First-principles data

| formula | space group | case | functional | remark | result |
|---|---|---|---|---|---|
| theta-Al₂O₃ | C2/m | pair made of a H interstitial and a H interstitial (Hᵢ–Hᵢ), energetically preferred configuration in each charge state | HSE | the pair may not be bound; not checked against measurements | lowest of the three principal elastic dipole components, charge +2, Fermi level pinned to the VBM (positive = lattice dilation) -0.7 eV; intermediate principal double-force moment of the defect (elastic dipole, positive = expansive), charge +2, Fermi level at the top of the valence band 8.0 eV; maximum eigenvalue of the elastic dipole tensor P_ij for q = +2 and E_F = E_VBM (positive = expansive) 12.7 eV |
| 4H-CSi | P6₃mc | H interstitial (Hᵢ), at the global minimum of its migration energy profile | HSE | a rival form or path lies close; not checked against measurements | lowest of the three principal elastic dipole components, charge -1, Fermi level pinned to the VBM (positive = lattice dilation) 2.2 eV; intermediate principal double-force moment of the defect (elastic dipole, positive = expansive), charge -1, Fermi level at the top of the valence band 2.2 eV; maximum eigenvalue of the elastic dipole tensor P_ij for q = -1 and E_F = E_VBM (positive = expansive) 7.0 eV |
| monoclinic GaInO₄Zn | P2/m | pair made of a Ga-on-Zn antisite defect and Li on the Zn site (GaZn–LiZn), cation-ordered cell, minimum-energy defect configuration for every charge state | HSE | the supercell may bias an open shell's anisotropy; not checked against measurements | lowest of the three principal elastic dipole components, charge +1, Fermi level pinned to the VBM (positive = lattice dilation) -5.7 eV; intermediate principal double-force moment of the defect (elastic dipole, positive = expansive), charge +1, Fermi level at the top of the valence band -3.1 eV; maximum eigenvalue of the elastic dipole tensor P_ij for q = +1 and E_F = E_VBM (positive = expansive) 3.3 eV |
| AlN | - | pair made of B on the Al site and B on the Al site (BAl–BAl), energetically preferred configuration in each charge state | DD-r2SCAN | not checked against measurements | lowest of the three principal elastic dipole components, charge +1, Fermi level pinned to the VBM (positive = lattice dilation) -28.0 eV; intermediate principal double-force moment of the defect (elastic dipole, positive = expansive), charge +1, Fermi level at the top of the valence band -20.2 eV; maximum eigenvalue of the elastic dipole tensor P_ij for q = +1 and E_F = E_VBM (positive = expansive) -11.9 eV |
| baddeleyite-type HfO₂ | - | native O interstitial (Oᵢ), energetically preferred configuration in each charge state | DD-r2SCAN | not checked against measurements | lowest of the three principal elastic dipole components, charge -2, Fermi level pinned to the VBM (positive = lattice dilation) 0.4 eV; intermediate principal double-force moment of the defect (elastic dipole, positive = expansive), charge -2, Fermi level at the top of the valence band 1.2 eV; maximum eigenvalue of the elastic dipole tensor P_ij for q = -2 and E_F = E_VBM (positive = expansive) 12.9 eV |
| c-In₂O₃ | - | Mo on the In site (MoIn), energetically preferred configuration in each charge state | r²SCAN | not checked against measurements | lowest of the three principal elastic dipole components, charge +3, Fermi level pinned to the VBM (positive = lattice dilation) 0.8 eV; intermediate principal double-force moment of the defect (elastic dipole, positive = expansive), charge +3, Fermi level at the top of the valence band 0.8 eV; maximum eigenvalue of the elastic dipole tensor P_ij for q = +3 and E_F = E_VBM (positive = expansive) 2.7 eV |
| C54-Si₂Ti | - | Sn on the Si site (SnSi) | GGA-PBEsol | not checked against measurements | lowest eigenvalue of the elastic dipole tensor (positive for lattice expansion) 8.4 eV; intermediate eigenvalue of the elastic dipole tensor (positive for lattice expansion) 10.0 eV; maximum eigenvalue of the elastic dipole tensor P_ij (positive = expansive) 10.3 eV |
| HfZrO4 | Pc | F on O's site next to interstitial H, an ordered alloy, in its lowest form at each charge | HSE | not checked against measurements | lowest of the three principal elastic dipole components, charge -2, Fermi level pinned to the VBM (positive = lattice dilation) 0.1 eV; intermediate principal double-force moment of the defect (elastic dipole, positive = expansive), charge -2, Fermi level at the top of the valence band 9.9 eV; maximum eigenvalue of the elastic dipole tensor P_ij for q = -2 and E_F = E_VBM (positive = expansive) 18.8 eV |
| Si | - | pair made of a B substitutional and a Na interstitial (B_{Si}–Naᵢ), energetically preferred configuration in each charge state | DD-r2SCAN | - | lowest principal elastic dipole moment at charge 0 (positive sign: defect expands the lattice) -2.8 eV; intermediate eigenvalue of the elastic dipole tensor in charge state 0 (positive for lattice expansion) -0.4 eV; highest principal component of the elastic dipole tensor, P_max (charge state 0, positive for expansion of the host) -0.4 eV |
| rutile GeO₂ | - | pair made of F on the O site and N on the O site (FO–NO), energetically preferred configuration in each charge state | HSE | the supercell may bias an open shell's anisotropy; not checked against measurements | lowest of the three principal elastic dipole components, charge +1, Fermi level pinned to the VBM (positive = lattice dilation) -1.5 eV; intermediate principal double-force moment of the defect (elastic dipole, positive = expansive), charge +1, Fermi level at the top of the valence band 7.8 eV; maximum eigenvalue of the elastic dipole tensor P_ij for q = +1 and E_F = E_VBM (positive = expansive) 12.5 eV |
| GaN | - | Fe on the Ga site (FeGa), energetically preferred configuration in each charge state | HSE | not checked against measurements | lowest of the three principal elastic dipole components, charge -1, Fermi level pinned to the VBM (positive = lattice dilation) 2.6 eV; intermediate principal double-force moment of the defect (elastic dipole, positive = expansive), charge -1, Fermi level at the top of the valence band 3.6 eV; maximum eigenvalue of the elastic dipole tensor P_ij for q = -1 and E_F = E_VBM (positive = expansive) 5.2 eV |
| beta-Ga2O3 | C2/m | Y on Ga's site, in its lowest form at each charge | HSE | not checked against measurements | lowest principal elastic dipole moment at charge 0 (positive sign: defect expands the lattice) 12.9 eV; intermediate eigenvalue of the elastic dipole tensor in charge state 0 (positive for lattice expansion) 14.1 eV; highest principal component of the elastic dipole tensor, P_max (charge state 0, positive for expansion of the host) 17.1 eV |